{"formula": "thermal atomic layer deposition of rhodium from [Rh(acac)(cod)] and Si2H6 on the Rh(100) surface", "case": "doses: 10 Pa for 2 s then 100 Pa for 10 s, with 5 s purges, acac: acetylacetonate, cod: 1,5-cyclooctadiene", "xc": "a mean-field microkinetic model on rev-vdW-DF2 (worse than guessing on published processes)", "remark": "this model missed its lab check; the model has no sink for the precursor's carbon, so any that stays limits growth; saturation is unsure, as dense layers rebuild the surface; no growth of Rh, with solid RhSi favoured; that may be false, as this functional puts deposition too far uphill", "net Rh deposition per ALD cycle at 100 °C [atoms/nm²]": 0.00, "net Rh deposition per ALD cycle at 200 °C [atoms/nm²]": 0.00, "net Rh deposition per ALD cycle at 300 °C [atoms/nm²]": 0.00, "net Rh deposition per ALD cycle at 400 °C [atoms/nm²]": 0.00}